{"formula": "surface reaction RuO2(a) → RuO(a) + O(a) over RuAl(110)", "xc": "non-spin-polarized r2SCAN+rVV10//rev-vdW-DF2 in VASP", "remark": "the same calculation in rev-vdW-DF2 missed its lab check; these minima needn't be the lowest", "forward reaction barrier relative to the local minimum directly before the TS [eV]": 0.161, "barrier of the reverse reaction from the nearest minimum on the product side of the transition state [eV]": 0.006}
{"formula": "surface reaction CH3C(CH2)(CH3)N(a) → CH3C(CH2)CH3(a) + N(a) over Mo5Si3(110)", "xc": "non-spin-polarized r2SCAN+rVV10//rev-vdW-DF2 in VASP", "remark": "the same calculation in rev-vdW-DF2 missed its lab check; these minima needn't be the lowest", "forward reaction barrier relative to the local minimum directly before the TS [eV]": 1.058, "barrier of the reverse reaction from the nearest minimum on the product side of the transition state [eV]": 0.304}
{"formula": "surface reaction NH3* + O* ⟶ NH2* + OH* on the Rh(100) slab", "xc": "non-spin-polarized r2SCAN+rVV10//rev-vdW-DF2 in VASP", "remark": "the same calculation in rev-vdW-DF2 missed its lab check; these minima needn't be the lowest", "forward reaction barrier relative to the local minimum directly before the TS [eV]": 0.500, "barrier of the reverse reaction from the nearest minimum on the product side of the transition state [eV]": 0.005}
{"formula": "reaction Si2Cl6* → SiCl2SiCl3* + Cl* on C54-TiSi2(131)", "xc": "non-spin-polarized r2SCAN+rVV10//rev-vdW-DF2 in VASP", "remark": "the same calculation in rev-vdW-DF2 missed its lab check; these minima needn't be the lowest", "forward reaction barrier relative to the local minimum directly before the TS [eV]": 0.152, "barrier of the reverse reaction from the nearest minimum on the product side of the transition state [eV]": 1.419}
{"formula": "surface reaction SiH3Br(a) → SiH3(a) + Br(a) over ScSi(010)", "xc": "non-spin-polarized r2SCAN+rVV10//rev-vdW-DF2 in VASP", "remark": "the same calculation in rev-vdW-DF2 missed its lab check; these minima needn't be the lowest", "forward reaction barrier relative to the local minimum directly before the TS [eV]": 0.016, "barrier of the reverse reaction from the nearest minimum on the product side of the transition state [eV]": 0.544}
{"formula": "surface reaction OC(O)CHC(O)O* + O* ⟶ OC(O)CC(O)O* + OH* on the Pt(111) slab", "xc": "non-spin-polarized r2SCAN+rVV10//rev-vdW-DF2 in VASP", "remark": "the same calculation in rev-vdW-DF2 missed its lab check; these minima needn't be the lowest", "forward reaction barrier relative to the local minimum directly before the TS [eV]": 1.077, "barrier of the reverse reaction from the nearest minimum on the product side of the transition state [eV]": 1.406}